Calculated properties

With LAK, we obtain for PtIrSi2 (Pmn21) a DOS near E_F (about ±0.2 eV) of 0.121 states/eV per atom.
With DFT-r2SCAN, we obtain for La2BaSe3 (P-3m1) (+1.2% [11-20]/[0001] shear strain) a DOS near E_F (about ±0.2 eV) of 0.454 states/eV per atom, a strain energy E_s of 0.646 meV per atom and a shearing stress of 0.565 GPa.
Calculations on Al4NAs3 (Pmm2) (in the unit cell of Ga4NAs3) with SOGGA yield a DOS near E_F (about ±0.2 eV) of 0.048 states/eV per atom.
With DFT-PBEsol, we obtain for Sc2CuGa (P4/mmm) a DOS near E_F (about ±0.2 eV) of 0.882 states/eV per atom, a G_Hill of 45.99 GPa, a Hill-averaged Young's modulus of 118.4 GPa, an elastic stiffness c11 of 171.6 GPa, an elastic stiffness c12 of 29.64 GPa and an elastic stiffness c13 of 76.61 GPa.